Relaxed structures from a DFT study of a regular Si-Si bond near the interface of SiO2 on relaxed Si0.5Ge0.5(001)

They can include metastable forms and reference structures, such as a clean host or a free molecule. Learned potentials proposed many of the starting structures, and made any amorphous part.

A reaction's end (Ge47H5O72Si89, charge +1), relaxed in r2SCAN:
213
Lattice="11.1006 0 0 0 11.1006 0 0.0499 0.6202 30.3851" pbc="T T T"
O 10.31 5.531 0.02
O 10.952 0.367 0.309
O 5.362 9.168 0.395
Ge 6.617 1.148 0.542
Ge 1.644 7.308 0.494
O 3.514 10.941 0.452
Si 0.966 1.464 0.805
Si 4.699 4.776 0.777
Si 6.587 6.291 0.773
Si 9.926 10.281 0.805
Si 9.512 4.424 0.914
Si 5.835 8.31 1.718
Si 2.701 0.308 1.837
Si 2.825 5.736 1.89
Ge 0.089 8.573 1.939
Si 8.231 0.162 2.049
Ge 5.62 2.911 1.959
Ge 10.982 3.031 2.108
Si 8.194 5.638 2.322
Ge 4.222 7.182 3.233
Ge 4.109 1.571 3.313
Si 1.448 4.379 3.325
Si 6.973 9.742 3.303
Si 1.525 9.891 3.313
Ge 9.724 7.171 3.358
Ge 9.591 1.573 3.463
Si 6.933 4.165 3.567
Ge 0.032 0.124 4.704
Si 2.777 2.985 4.723
Ge 0.026 5.715 4.732
Ge 5.503 5.677 4.747
Si 2.85 8.529 4.711
Ge 5.529 11.173 4.658
Si 8.359 8.519 4.77
Si 8.326 2.918 4.938
Ge 1.423 1.559 6.109
Si 4.107 4.331 6.15
Ge 1.456 7.124 6.106
Ge 6.985 7.077 6.117
Si 4.157 9.873 6.129
Si 9.721 9.88 6.135
Ge 6.927 1.456 6.164
Si 9.732 4.345 6.171
Ge 5.542 2.949 7.515
Ge 0.035 2.966 7.532
Si 2.761 5.692 7.523
Si 8.341 5.685 7.528
Ge 0.034 8.522 7.52
Ge 5.578 8.518 7.505
Si 2.787 11.237 7.501
Si 8.344 11.204 7.533
Ge 4.131 1.543 8.915
Ge 9.705 1.538 8.901
Si 1.426 4.329 8.921
Si 6.983 4.307 8.902
Ge 4.149 7.1 8.887
Ge 9.697 7.102 8.909
Si 1.442 9.883 8.915
Si 6.982 9.865 8.914
Si 2.792 2.974 10.294
Si 8.356 2.951 10.282
Ge 5.557 5.679 10.275
Ge 11.096 5.665 10.298
Si 2.801 8.505 10.291
Si 8.322 8.51 10.287
Ge 0.029 11.241 10.31
Ge 5.58 11.243 10.299
Ge 1.447 1.585 11.707
Ge 7.004 1.572 11.701
Si 4.149 4.329 11.675
Si 9.694 4.296 11.693
Ge 1.434 7.066 11.672
Ge 6.961 7.098 11.679
Si 4.171 9.869 11.668
Si 9.683 9.866 11.651
Si 8.311 5.661 13.037
Ge 11.07 8.472 12.999
Si 2.845 11.255 13.037
Ge 0.03 2.995 13.124
Ge 5.6 3.039 13.07
Si 2.772 5.636 13.086
Ge 5.539 8.5 13.091
Si 8.367 11.232 13.067
Si 1.391 9.877 14.274
Ge 4.256 1.572 14.434
Ge 9.706 6.993 14.417
Si 7.024 9.839 14.427
Ge 9.702 1.568 14.482
Si 6.938 4.441 14.521
Ge 4.074 7.079 14.472
Si 1.456 4.31 14.575
Si 2.627 8.514 15.727
Si 8.321 3.029 15.813
Si 8.383 8.453 15.775
Ge 0.079 11.208 15.778
Ge 5.71 11.236 15.826
Si 2.826 2.858 15.909
Ge 0.054 5.734 15.968
Ge 5.512 5.832 15.971
Ge 3.745 10.244 16.875
Si 2.005 0.836 16.981
Si 10.191 9.396 16.954
Si 0.838 7.75 17.087
Si 7.132 1.559 17.166
Ge 9.823 4.152 17.332
Si 4.223 4.256 17.262
Si 6.953 7.309 17.276
H 10.813 3.084 17.817
O 8.365 0.909 18.071
O 7.63 6.188 18.238
O 6.382 8.451 18.327
H 3.933 9.858 18.336
Si 5.497 2.629 18.435
O 3.272 5.069 18.38
O 9.796 9.821 18.505
O 1.821 0.734 18.645
O 1.062 7.654 18.738
O 4.323 1.549 18.835
Si 8.806 5.456 19.065
Si 8.913 10.987 19.194
Si 2.881 1.544 19.564
O 2.212 2.996 19.638
Si 2.351 4.576 19.622
O 0.87 5.193 19.553
O 9.83 6.609 19.602
O 6.161 3.091 19.85
Si 0.329 6.696 19.816
Si 6.557 9.086 19.806
O 7.594 10.319 19.865
O 9.856 0.662 20.283
O 8.114 4.768 20.375
O 5.113 9.609 20.358
Si 6.675 4.216 20.868
O 5.557 5.384 20.916
O 7.073 7.96 20.879
O 3.147 1.017 21.055
O 2.966 4.989 21.053
O 3.878 7.412 21.119
O 0.666 7.173 21.322
Si 4.179 5.891 21.571
Si 4.317 8.896 21.582
Si 10.404 11.39 21.764
O 9.881 9.882 21.994
O 3.023 9.721 22.059
O 0.9 11.382 22.059
Si 2.501 11.248 22.236
O 6.831 3.522 22.315
Si 6.835 7.942 22.48
O 9.736 1.282 22.846
O 5.418 8.693 22.784
Si 0.535 6.925 22.904
O 6.824 6.43 23.055
O 4.19 5.766 23.193
O 11.008 5.476 23.259
O 8.007 8.648 23.297
Si 9.531 9.111 23.355
O 1.962 7.073 23.637
O 10.626 7.97 23.582
O 3.051 0.655 23.677
Si 6.518 3.062 23.818
O 5.1 2.317 23.955
O 9.678 3.504 24.149
Si 9.224 1.978 24.197
O 7.61 1.972 24.293
Si 3.201 6.336 24.339
Si 10.084 5 24.49
Si 7.163 5.927 24.55
O 9.571 10.062 24.626
Si 3.994 1.432 24.731
O 8.764 5.908 24.72
O 6.599 4.406 24.77
O 2.73 5.097 25.256
O 3.954 7.41 25.282
O 3.062 2.491 25.519
O 9.799 1.312 25.561
O 6.525 6.953 25.648
O 10.9 5.043 25.882
Si 10.144 10.863 25.862
O 4.678 11.564 25.852
O 0.647 10.67 26.006
Si 3.121 3.908 26.252
Si 5.183 7.61 26.302
O 5.266 9.159 26.749
O 4.589 4.197 26.923
Si 4.488 10.547 27.112
O 9.457 10.285 27.214
H 6.945 4.184 27.313
O 2.902 10.274 27.29
Si 1.435 10.906 27.404
O 2.16 3.88 27.526
Si 10.643 5.011 27.462
O 1.4 1.385 27.7
O 4.922 6.735 27.665
O 9.096 5.481 27.775
O 10.82 3.507 28.069
O 6.717 4.706 28.102
Si 5.037 5.201 28.087
O 0.558 6.06 28.161
Si 1.197 2.852 28.305
O 4.997 11.154 28.542
Si 10.14 9.711 28.563
O 0.609 10.157 28.578
O 10.172 8.105 28.697
Si 8.05 5.41 28.986
Si 0.127 7.054 29.377
O 4.51 4.942 29.556
O 7.314 6.708 29.586
H 7.363 2.275 29.666
O 9.317 10.317 29.807
O 1.599 2.84 29.857
O 8.534 4.393 30.134
Si 5.03 11.251 30.188
H 2.724 8.903 30.315

A reaction's end (Ge47H5O72Si89, charge +1), relaxed in HSE06:
213
Lattice="11.1006 0 0 0 11.1006 0 0.0499 0.6202 30.3851" pbc="T T T"
O 10.445 5.548 0.124
O 10.962 0.366 0.335
O 5.369 9.177 0.403
Ge 6.672 1.128 0.493
Ge 1.665 7.336 0.465
O 3.563 10.967 0.457
Si 0.986 1.462 0.79
Si 4.398 4.521 0.751
Si 6.976 6.546 0.823
Si 9.944 10.277 0.813
Si 9.579 4.435 0.922
H 5.569 5.689 0.851
Si 2.727 0.322 1.822
Si 5.858 8.388 1.75
Ge 5.657 2.864 1.919
Si 2.757 5.757 1.917
Ge 0.127 8.584 1.935
Si 8.252 0.17 2.047
Ge 11.013 3.017 2.116
Si 8.33 5.622 2.408
Ge 4.246 7.174 3.208
Ge 4.122 1.583 3.317
Si 6.998 9.787 3.336
Si 1.551 9.911 3.307
Si 1.435 4.377 3.362
Ge 9.793 7.219 3.412
Ge 9.604 1.58 3.463
Si 6.919 4.186 3.534
Ge 0.048 0.133 4.702
Ge 5.54 0.098 4.677
Si 2.798 3.002 4.731
Ge 5.515 5.694 4.738
Si 2.875 8.54 4.69
Ge 0.048 5.728 4.777
Si 8.377 8.542 4.789
Si 8.32 2.934 4.913
Ge 1.438 1.569 6.107
Ge 1.494 7.142 6.116
Ge 7.001 7.087 6.116
Si 4.168 9.88 6.125
Si 9.742 9.901 6.146
Ge 6.944 1.479 6.171
Si 4.125 4.347 6.152
Si 9.723 4.354 6.169
Ge 0.04 2.976 7.522
Ge 5.556 2.966 7.519
Si 2.786 5.704 7.532
Si 8.347 5.694 7.532
Ge 0.053 8.534 7.522
Ge 5.59 8.528 7.502
Si 2.797 11.242 7.497
Si 8.361 11.222 7.536
Ge 4.14 1.552 8.91
Ge 9.72 1.553 8.904
Si 1.435 4.34 8.912
Si 6.993 4.321 8.907
Ge 4.166 7.114 8.893
Ge 9.71 7.112 8.905
Si 1.456 9.896 8.917
Si 6.996 9.878 8.907
Si 2.797 2.984 10.286
Si 8.366 2.964 10.281
Ge 5.57 5.691 10.279
Ge 11.108 5.674 10.293
Si 2.811 8.518 10.29
Si 8.332 8.522 10.281
Ge 0.042 11.252 10.31
Ge 5.591 11.252 10.292
Si 9.692 9.876 11.644
Ge 1.458 1.595 11.707
Ge 7.013 1.581 11.694
Si 4.154 4.339 11.668
Si 9.702 4.308 11.688
Ge 1.444 7.076 11.668
Ge 6.972 7.111 11.679
Si 4.179 9.88 11.663
Si 8.322 5.67 13.032
Ge 11.075 8.48 12.993
Si 2.855 11.261 13.033
Ge 0.035 3.006 13.118
Ge 5.606 3.048 13.058
Si 2.779 5.644 13.08
Ge 5.542 8.509 13.088
Si 8.376 11.239 13.056
Si 1.399 9.882 14.267
Ge 4.263 1.58 14.424
Ge 9.712 7.003 14.414
Si 7.034 9.848 14.413
Ge 9.706 1.575 14.473
Si 6.946 4.447 14.509
Ge 4.075 7.088 14.47
Si 1.458 4.324 14.566
Si 2.62 8.52 15.727
Si 8.325 3.034 15.803
Si 8.385 8.463 15.765
Ge 0.088 11.215 15.76
Ge 5.718 11.244 15.809
Si 2.827 2.866 15.885
Ge 0.054 5.742 15.964
Ge 5.521 5.833 15.956
Si 10.191 9.411 16.943
Ge 3.75 10.256 16.856
Si 2.014 0.849 16.961
Si 0.828 7.758 17.093
Si 7.132 1.567 17.156
Si 4.22 4.256 17.235
Ge 9.832 4.148 17.323
Si 6.96 7.309 17.265
H 10.823 3.071 17.789
O 8.351 0.927 18.077
O 7.659 6.187 18.198
O 3.277 5.071 18.347
O 6.38 8.436 18.317
H 3.941 9.87 18.317
Si 5.481 2.63 18.405
O 9.791 9.852 18.481
O 1.821 0.751 18.618
O 1.037 7.655 18.741
O 4.316 1.544 18.799
Si 8.804 5.445 19.057
Si 8.9 10.996 19.192
Si 2.882 1.55 19.545
O 0.879 5.189 19.51
O 2.23 3.006 19.609
Si 2.362 4.584 19.596
O 9.829 6.584 19.606
O 6.133 3.112 19.806
Si 0.326 6.677 19.817
Si 6.544 9.081 19.794
O 7.583 10.31 19.837
O 9.829 0.658 20.295
O 8.092 4.753 20.344
O 5.097 9.609 20.323
Si 6.659 4.202 20.854
O 5.551 5.374 20.935
O 7.051 7.969 20.875
O 3.145 1.027 21.034
O 2.97 5.005 21.02
O 3.885 7.42 21.104
O 0.663 7.115 21.33
Si 4.173 5.902 21.569
Si 4.306 8.91 21.558
Si 10.399 11.393 21.771
O 3.009 9.735 22.02
O 9.916 9.876 22.006
O 0.897 11.414 22.026
Si 2.493 11.261 22.217
O 6.826 3.458 22.266
Si 6.814 7.971 22.478
O 5.4 8.733 22.762
O 9.728 1.259 22.866
Si 0.505 6.878 22.914
O 6.803 6.47 23.056
O 4.152 5.788 23.182
O 10.978 5.437 23.276
O 7.981 8.705 23.266
Si 9.521 9.097 23.348
O 10.569 7.917 23.551
O 3.027 0.651 23.664
O 1.916 7.045 23.669
Si 6.495 3.037 23.781
O 5.099 2.25 23.903
Si 9.209 1.955 24.216
O 9.713 3.459 24.191
O 7.601 1.976 24.28
Si 3.172 6.316 24.354
Si 10.049 4.974 24.51
Si 7.11 5.905 24.54
O 9.586 10 24.649
Si 3.997 1.404 24.716
O 6.507 4.404 24.67
O 8.709 5.85 24.701
O 2.74 5.049 25.243
O 3.917 7.381 25.309
O 3.105 2.467 25.534
O 9.754 1.26 25.574
O 6.485 6.929 25.639
O 4.666 11.507 25.821
O 10.844 5.072 25.909
Si 10.126 10.825 25.877
O 0.63 10.652 26.027
Si 3.152 3.889 26.266
Si 5.152 7.56 26.33
O 5.234 9.117 26.765
O 4.587 4.18 26.962
Si 4.479 10.516 27.094
O 9.449 10.246 27.234
O 2.891 10.284 27.312
Si 1.421 10.901 27.415
O 2.135 3.855 27.497
Si 10.588 5.013 27.485
O 1.359 1.372 27.719
O 4.914 6.701 27.692
O 9.08 5.508 27.851
O 10.796 3.506 28.078
Si 5.101 5.158 28.126
O 0.545 6.037 28.176
Si 1.172 2.855 28.285
O 6.64 4.756 28.392
O 5.005 11.129 28.525
Si 10.142 9.692 28.578
O 0.606 10.142 28.594
O 10.178 8.094 28.744
Si 7.973 5.399 29.009
Si 0.147 7.042 29.376
O 4.293 4.971 29.532
H 7.446 2.304 29.66
O 7.516 6.844 29.677
O 1.588 2.844 29.844
O 9.327 10.306 29.828
O 8.56 4.457 30.202
Si 5.053 11.25 30.154
H 2.796 8.914 30.357

A reaction's end (Ge47H5O72Si89, charge +1), relaxed in HSE06:
213
Lattice="11.1006 0 0 0 11.1006 0 0.0499 0.6202 30.3851" pbc="T T T"
O 10.336 5.5 0.027
O 10.936 0.382 0.345
O 5.395 9.188 0.42
Ge 1.658 7.299 0.505
O 3.557 10.962 0.454
Ge 6.625 1.128 0.617
Si 4.699 4.791 0.725
Si 0.977 1.465 0.788
Si 6.611 6.314 0.777
Si 9.935 10.274 0.822
Si 9.583 4.474 1.005
Si 5.851 8.316 1.738
Si 2.719 0.319 1.823
Si 2.857 5.744 1.9
Ge 0.11 8.57 1.946
Ge 5.618 2.946 1.962
Si 8.256 0.141 2.096
Ge 11.023 3.014 2.148
Si 8.185 5.655 2.354
Ge 4.234 7.195 3.245
Ge 4.119 1.581 3.314
Si 1.48 4.395 3.344
Si 6.981 9.733 3.334
Si 1.544 9.902 3.31
Ge 9.744 7.181 3.374
Ge 9.604 1.573 3.494
Si 6.942 4.163 3.586
Ge 0.054 0.123 4.715
Si 2.795 2.992 4.736
Ge 0.042 5.721 4.744
Si 2.864 8.543 4.714
Ge 5.538 11.181 4.665
Ge 5.515 5.69 4.753
Si 8.373 8.518 4.792
Si 8.336 2.923 4.957
Ge 1.44 1.565 6.119
Ge 1.472 7.136 6.112
Ge 6.998 7.077 6.132
Si 4.165 9.884 6.136
Si 9.736 9.885 6.145
Ge 6.936 1.458 6.176
Si 4.122 4.34 6.156
Si 9.744 4.353 6.18
Ge 0.047 2.972 7.537
Ge 5.553 2.956 7.522
Si 2.774 5.699 7.527
Si 8.354 5.687 7.539
Ge 0.046 8.527 7.529
Ge 5.588 8.525 7.508
Si 2.799 11.242 7.511
Si 8.357 11.207 7.539
Ge 9.716 1.544 8.905
Ge 4.141 1.551 8.922
Si 1.439 4.336 8.923
Si 6.995 4.311 8.907
Ge 4.159 7.108 8.89
Ge 9.707 7.108 8.916
Si 1.454 9.89 8.921
Si 6.994 9.869 8.916
Si 2.799 2.982 10.296
Si 8.365 2.957 10.284
Ge 5.567 5.685 10.276
Ge 11.108 5.67 10.3
Si 2.81 8.512 10.293
Si 8.33 8.516 10.29
Ge 0.04 11.247 10.313
Ge 5.591 11.248 10.3
Si 9.69 9.872 11.649
Ge 1.456 1.591 11.71
Ge 7.014 1.577 11.701
Si 4.156 4.337 11.674
Si 9.701 4.303 11.69
Ge 1.444 7.072 11.673
Ge 6.968 7.104 11.682
Si 4.178 9.875 11.666
Si 8.32 5.665 13.034
Ge 11.075 8.478 12.997
Si 2.855 11.258 13.035
Ge 0.035 3.002 13.121
Ge 5.607 3.045 13.064
Si 2.78 5.641 13.084
Ge 5.542 8.505 13.09
Si 8.376 11.236 13.062
Si 1.399 9.88 14.27
Ge 4.263 1.577 14.427
Ge 9.711 7 14.415
Si 7.033 9.844 14.417
Ge 9.706 1.573 14.477
Si 6.947 4.444 14.513
Ge 4.076 7.086 14.474
Si 1.459 4.32 14.568
Si 2.622 8.52 15.728
Si 8.326 3.032 15.807
Si 8.386 8.46 15.767
Ge 0.088 11.214 15.764
Ge 5.718 11.241 15.812
Si 2.828 2.863 15.889
Ge 0.055 5.739 15.963
Ge 5.522 5.832 15.96
Si 10.192 9.409 16.944
Ge 3.751 10.254 16.86
Si 2.015 0.847 16.965
Si 0.829 7.757 17.089
Si 7.133 1.565 17.158
Si 4.222 4.254 17.238
Ge 9.832 4.148 17.325
Si 6.961 7.308 17.267
H 10.822 3.074 17.797
O 8.355 0.928 18.078
O 7.655 6.188 18.208
O 3.276 5.068 18.35
O 6.382 8.441 18.314
H 3.94 9.869 18.321
Si 5.485 2.629 18.408
O 9.792 9.849 18.483
O 1.823 0.75 18.622
O 1.041 7.654 18.736
O 4.318 1.545 18.806
Si 8.805 5.446 19.059
Si 8.904 10.997 19.192
Si 2.883 1.55 19.548
O 0.878 5.189 19.514
O 2.229 3.005 19.615
Si 2.361 4.583 19.597
O 9.831 6.586 19.607
O 6.139 3.109 19.81
Si 0.328 6.68 19.812
Si 6.548 9.086 19.791
O 7.587 10.314 19.84
O 9.836 0.658 20.295
O 8.097 4.753 20.349
O 5.102 9.613 20.324
Si 6.662 4.204 20.854
O 5.554 5.377 20.927
O 7.056 7.971 20.869
O 3.147 1.028 21.038
O 2.97 5.007 21.021
O 3.887 7.422 21.098
O 0.667 7.127 21.323
Si 4.176 5.904 21.561
Si 4.309 8.911 21.556
Si 10.403 11.395 21.772
O 3.013 9.735 22.022
O 9.921 9.878 22.007
O 0.901 11.416 22.036
Si 2.498 11.261 22.22
O 6.823 3.467 22.272
Si 6.819 7.971 22.471
O 5.404 8.728 22.759
O 9.726 1.261 22.865
Si 0.508 6.882 22.903
O 6.817 6.467 23.045
O 4.161 5.791 23.175
O 10.976 5.439 23.254
O 7.984 8.707 23.263
Si 9.525 9.097 23.347
O 10.572 7.915 23.55
O 3.038 0.647 23.667
O 1.918 7.041 23.662
Si 6.496 3.047 23.787
O 5.099 2.263 23.917
Si 9.213 1.958 24.216
O 9.728 3.46 24.199
O 7.606 1.989 24.285
Si 3.178 6.317 24.344
Si 10.059 4.98 24.497
Si 7.118 5.913 24.533
O 9.589 9.997 24.65
Si 3.997 1.408 24.722
O 6.51 4.415 24.676
O 8.717 5.849 24.702
O 2.747 5.05 25.234
O 3.92 7.387 25.297
O 3.089 2.462 25.534
O 9.759 1.259 25.572
O 6.497 6.952 25.623
O 4.673 11.518 25.831
O 10.872 5.093 25.887
Si 10.13 10.823 25.876
O 0.633 10.645 26.028
Si 3.139 3.886 26.261
Si 5.156 7.568 26.316
O 5.223 9.123 26.767
O 4.57 4.16 26.966
Si 4.483 10.528 27.105
O 9.449 10.253 27.234
O 2.893 10.319 27.331
Si 1.414 10.915 27.418
O 2.107 3.869 27.482
Si 10.626 5.053 27.462
O 1.319 1.39 27.703
O 4.93 6.691 27.666
O 9.114 5.571 27.814
O 10.779 3.548 28.08
Si 5.112 5.148 28.108
O 0.568 6.077 28.164
Si 1.151 2.869 28.28
O 6.684 4.741 28.268
O 5.024 11.136 28.535
Si 10.138 9.709 28.585
O 0.603 10.161 28.601
O 10.18 8.112 28.753
Si 7.944 5.495 28.885
Si 0.139 7.05 29.384
O 4.408 4.97 29.55
O 7.477 6.815 29.676
H 7.456 2.266 29.751
O 1.56 2.848 29.836
O 9.319 10.33 29.826
H 8.18 3.504 30.108
O 8.553 4.422 30.11
Si 5.049 11.24 30.165
H 2.73 8.899 30.319
